HSE06 run on CdZnGe2Bi4 (I-4, #82) finished: formation energy from the elements = 0.12 eV/atom
GGA-PBEsol run on HfZr2 (P-6m2, #187) finished: formation energy from the elements = 0.03 eV/atom
GGA-PBEsol run on Ga2SbTeSe3 (Cm) finished: formation energy from the elements = -0.30 eV/atom
LDA run on TaGaSCl4 (C2, #5) (remark: doubtful: it includes the strain energy of another functional's geometry) finished: formation energy from the elements = -1.19 eV/atom
rSCAN run on Mg6La4CuAg (Fmm2, #42) (remark: doubtful: it includes the strain energy of another functional's geometry) finished: formation energy from the elements = -0.11 eV/atom
HSE06 run on TiRhGe (P-62m, #189) (remark: doubtful: it includes the strain energy of another functional's geometry) finished: formation energy from the elements = -0.92 eV/atom
BEEF-vdW run on Na2Cu2TiTe4 (C2/m) finished: formation energy from the elements = -0.54 eV/atom
r²SCAN run on CuAgCdSnS4 (I-4, #82) finished: formation energy from the elements = -0.51 eV/atom
rMS-RPBEl run on AgIn2AlF6 (Fm-3m, #225) finished: formation energy from the elements = -2.07 eV/atom
HSE06 run on LuCuSn (P63mc) finished: formation energy from the elements = -0.65 eV/atom
SCAN run on KZnP (P63/mmc) finished: formation energy from the elements = -0.56 eV/atom
HSE06 run on Ta2GeC (R3m, #160) finished: formation energy from the elements = -0.57 eV/atom
MACE-MPA-0 (machine-learned potential) run on Zr2Si3C5 (I-4m2, #119) finished: formation energy from the elements = -0.07 eV/atom
WC run on Ca3BN3 (P4/mmm) finished: formation energy from the elements = -1.19 eV/atom
GGA-PBEsol run on V3IrPt2 (C2/m, #12) finished: formation energy from the elements = -0.57 eV/atom
r²SCAN+rVV10 run on Ca2BiInS5 (Cmc21, #36) finished: formation energy from the elements = -1.44 eV/atom
r²SCAN+D3(BJ)-ATM run on Ta4Mo3Pt (Pmmm, #47) finished: formation energy from the elements = -0.33 eV/atom
GGA-PBEsol run on LaPtSb (P63/mmc, #194) finished: formation energy from the elements = -1.16 eV/atom
HSE06 run on Ir3Ni3Ge2Si (P-62m) (remark: doubtful: it includes the strain energy of another functional's geometry) finished: formation energy from the elements = -0.37 eV/atom
r²SCAN run on Mg2NF (I41/amd) finished: formation energy from the elements = -2.02 eV/atom
r²SCAN+SOC run on HfInSn (Cmcm) finished: formation energy from the elements = -0.24 eV/atom
HSE06 run on CoPdAgIn (Pmmm, #47) finished: formation energy from the elements = -0.30 eV/atom
SCAN run on Nb3W3Ge2Si (P-62m, #189) (remark: doubtful: it includes the strain energy of another functional's geometry) finished: formation energy from the elements = -0.36 eV/atom
OFR2 run on NbTe (P-6m2, #187) finished: formation energy from the elements = -0.21 eV/atom
r²SCAN run on Ba2Cd3AgGe4 (C222, #21) finished: formation energy from the elements = -0.43 eV/atom
MACE-MPA-0 (machine-learned potential) run on CsK3Au2As2 (Pm) finished: formation energy from the elements = -0.49 eV/atom
LDA run on CaRhO6I (P312, #149) (remark: doubtful: it includes the strain energy of another functional's geometry) finished: formation energy from the elements = -1.62 eV/atom
PBEsol+D3(BJ) run on In6P2As3Sb (Pmm2, #25) (remark: doubtful: it includes the strain energy of another functional's geometry) finished: formation energy from the elements = -0.10 eV/atom
r²SCAN run on Zr2N2O (I4/mmm, #139) finished: formation energy from the elements = -2.41 eV/atom
GGA-PBEsol run on vacancy-ordered double perovskite Rb2ZrCl6 finished: formation energy from the elements = -2.02 eV/atom
GGA-PBEsol run on Fr4ZnAsP (R3m, #160) finished: formation energy from the elements = -0.34 eV/atom
PET-MAD-S 1.6+D3(BJ) (machine-learned potential) run on BiSbTe2S (P2/m, #10) finished: formation energy from the elements = -0.30 eV/atom